First-principles data

formula, space group, system, experiment, method, remark, result
Ba₃Sc₂Cu₂O₅S₂, "I4/mmm, #139", -, -, vdW-DF-C09, -, mean electron effective mass 0.44 m_e
Mg2Be4SeS5, P1, -, -, HSE06, doubtful: it includes the strain energy of another functional's geometry, energy of mixing from MgBe2Se3 and MgBe2S3 in the Cc structure 3.582 meV/atom
Sn₃InO, "Pm3̄m, #221", -1% (001) biaxial strain, -, LDA, -, volume 22 Å³/atom
TiSTe, "P3m1, #156", -, -, rVV10, -, volume 24 Å³/atom
TiNbRu₃Ga, "Amm2, #38", -1.5% [001] uniaxial strain, -, PBEsol, without LO-TO splitting, highest zone-center phonon frequency 285 cm-1
MgBeZnTe₃, "P3m1, #156", -, -, HSE12s, -, volume 28 Å³/atom
1T-SnSe₂, "P3̄m1, #164", +0.75% [11̄00] uniaxial strain, "unstrained SnSe2 (CdI2 type, P-3m1): smallest direct gap 1.62 eV (single crystal, 300 K, forbidden direct transitions, optical absorption edge)", GW (G0W0 from HSE06), -, calculated smallest direct gap 2.054 eV
CsF₃, "R3̄m, #166", -, -, DD-r²SCANH, -, calculated smallest direct gap 6.526 eV
Zr8AgAuIn2, C2/m, +3% biaxial strain in the (001) plane, -, OFR2, -, "density of states within about 0.4 eV of the Fermi level 0.994 states/eV per atom; mean in-plane stress, positive in tension 1.596 GPa"
InAl₅P₆, "C222, #21", -, -, HSE06, -, volume 21 Å³/atom
ScHfZnGa, P4mm, -, -, PBEsol, -, "resistivity times mean free path, ρλ (in the basal plane) 43.51 10⁻¹⁶ Ω m²; resistivity times mean free path, ρλ (along c) 39.73 10⁻¹⁶ Ω m²; Poisson's ratio (Hill average) 0.320; longitudinal speed of sound in a polycrystal 4.364 km/s; transverse speed of sound in a polycrystal 2.244 km/s; elastic Debye temperature 287.5 K"
La₃FeBi, "R3m, #160", -, -, r2SCAN, -, formation energy -0.4 eV/atom
Ga₆PAs₅, "C222, #21", -, -, r²SCAN+D3(BJ)-ATM, -, mean electron effective mass 0.07 m_e
W₃Ag, "Pm3̄m, #221", -, -, HSE06, -, calculated band gap 0.0 eV
CaYC4, Cmmm, +1% uniaxial strain along [001], -, PET-MAD-S 1.6 (machine-learned potential), -, lowest optical phonon at the zone centre (negative if imaginary) 98.63 cm⁻¹
MnGeO₃, "Pmma, #51", -, -, r2SCAN, not the ground state, calculated band gap 0.0 eV